First-principles data

vdW-DF3-opt2 gives tetragonal In<sub>2</sub>ScY<sub>5</sub>N<sub>2</sub> [I4/mmm] (remark: doubtful: it includes the strain energy of another functional's geometry) an E<sub>mix</sub> (ref. Sc<sub>3</sub>InN and Y<sub>3</sub>InN, both Pm-3m) of 13.45 meV atom⁻¹. r2SCAN+rVV10 gives tetragonal InScY<sub>2</sub>N [P4/mmm] (remark: doubtful: it includes the strain energy of another functional's geometry) an E<sub>mix</sub> (ref. Sc<sub>3</sub>InN and Y<sub>3</sub>InN, both Pm-3m) of 21.69 meV atom⁻¹.